Simulation summary

With r2SCAN shifted to the HSE06 gap with spin–orbit coupling, we obtain for C$_{12}$H$_{10}$O$_{12}$Pb$_{3}$ [C2/c, monoclinic] a n$_{∞}$ of 1.84, an electronic contribution to the dielectric constant of 3.40, a n at 589 nm of 1.88, a birefringence Δn at long wavelengths of 0.053, a refractive-index anisotropy at 589 nm of 0.056 and an Abbe number V$_{d}$ of 32. With r2SCAN shifted to the HSE06 gap, we obtain for AgSe$_{3}$SnY [Cmcm, orthorhombic] a n$_{∞}$ of 3.24, an electronic contribution to the dielectric constant of 10.5, a n at 589 nm of 3.93, a birefringence Δn at long wavelengths of 0.259, a refractive-index anisotropy at 589 nm of 0.373 and a direct absorption onset at α = 1 μm⁻¹ of 2.26 eV.